Computed values

Ba4OSe3 (R-3m) / SevenNet-l3i5 (machine-learned potential) / V/N 33 Å3/atom
BiSbSTe2 (Cm), [010] axis strained uniaxially by +1% / rVV10 / V/N 32 Å3/atom
TaAgInSn (Pmmm) / GGA-PBEsol / V/N 19 Å3/atom
calcium lanthanum sulfide Ca2LaS3 (P-3m1) / r²SCAN / V/N 24 Å3/atom